First-principles data

r²SCAN predicts that MnTl2Cl2Br4 in #139 (remark: doubtful) has a hole mass (harmonic mean over directions) of 1.062 m_e. GGA-PBEsol predicts that Ga3AlHg4Co4Rh4 in #215 has a volume of 14 Å³ per atom. r²SCAN gives Zn2HgCdS3Se in #8 a hole mass (harmonic mean over directions) of 0.319 m_e, a shear modulus (Hill average) of 22.27 GPa, a Young's modulus (Hill average) of 59.93 GPa, an energy of mixing from Hg2Zn2S3Se and Cd2Zn2S3Se in the Cm structure of -1.953 meV/atom, a Poisson's ratio (Hill average) of 0.345 and a longitudinal speed of sound in a polycrystal of 4.136 km/s. GGA-PBEsol predicts that Ga6Ni5 in #71 has a lowest optical phonon at the zone centre (negative if imaginary) of 97.99 cm⁻¹. GGA-PBEsol gives Pb5Co11 in #221 a formation energy of 0.5 eV per atom. r²SCAN predicts that InSc2Y3N6 in #65 has a volume of 13 Å³ per atom. r²SCAN gives the (0001) facet of Al3Rh in #194 (11.6 Å slab) a surface energy of 1.5 J/m². HSE gives the (11-20) facet of In2Zn2Mg2Sr in #166 (9.2 Å slab) a computed band gap of 0.0 eV. r²SCAN gives a neutral Te vacancy in Y3GeTe2 in Immm (30-atom cell, from the pure elements) a formation energy of 4.1 eV. HSE predicts that ZnRu2La5 in #69 has a density of states within about 0.4 eV of the Fermi level of 0.769 states/eV per atom. GGA-PBEsol predicts that Br substituting for S in Ag3SF2 in C2/m (1 in 5) has a density of states within about 0.4 eV of the Fermi level of 0.292 states/eV per atom. PBEsol+DMFT gives the (100) surface of Mn5ZnGa2 in I4/mmm (5.6 Å film) a largest lasting moment of a d shell in the paramagnet of 3.298 μB and a largest instantaneous moment of a d shell of 3.494 μB. r²SCAN predicts that In at the Ga position (site 1 of 2) in Al2Ga4P3As3 in #115 (1 of 16 replaced) has a lattice constant a of 3.951 Å, a lattice constant c of 16.73 Å, a mean distance from the doped site to its 4 nearest neighbours of 2.548 Å and a change in volume per atom of 0.991 %. HSE gives Sc2VC2 in C2/c a density of states within about 0.2 eV of the Fermi level of 0.320 states/eV per atom. GAM predicts that the (1 0 0) facet of CaK2Br4 in #12 (18.3 Å slab) has an ionization potential of 5.8 eV. GGA-PBEsol predicts that AlGaZnS4 in #82 has a computed widest gap near the Fermi level of 2.815 eV and a computed gap between filled and empty levels of 2.815 eV. HISS gives the (10-10) facet of Al2Mo3W3 in #155 (10.1 Å slab) a work function of 4.4 eV. r²SCAN predicts that the (1 0 1) facet of In4Pt in #125 (6.4 Å slab) has a work function of 4.2 eV. HSE predicts that GaInHf6N in #156 (remark: doubtful: it includes the strain energy of another functional's geometry) has a formation energy of -0.5 eV per atom. optPBE-vdW predicts that the (0 1 0) facet of Cu2Ca3O5 in #71 (5.7 Å slab) has an ionization potential of 4.0 eV. DD-PBE0 predicts that Hf at the Zn position in chalcopyrite zinc silicon diarsenide (Hf doping level: 25%) (remark: doubtful: a hybrid seldom loses a moment, so this one has probably kept a false state from its start) has a computed widest gap near the Fermi level of 0.984 eV, a computed gap between filled and empty levels of 0.000 eV, a net spin moment of the cell of 0.000 μB and a largest spin moment on one atom of 0.002 μB. When undoped ZnSiAs2 (chalcopyrite, I-42d) is measured, the band gap is 1.7 eV (300 K, direct). TM predicts that Au at the Hg position in HgTlAsS3 in #64 (1 of 4 replaced) (remark: doubtful) has a substitution energy of 1.1 eV. rVV10 gives Ni at the W position in 2H-tungsten telluride (1 of 8 replaced) (remark: doubtful: the moment doesn't fit the electron count, so bands are partly filled on this k-mesh) a computed gap between filled and empty levels of 0.000 eV. rVV10 gives Ti9Ge2Te16 in #160 (pair in the far arrangement) a density of states within about 0.4 eV of the Fermi level of 0.605 states/eV per atom and an interaction energy of the pair (negative for attraction) of 0.091 eV.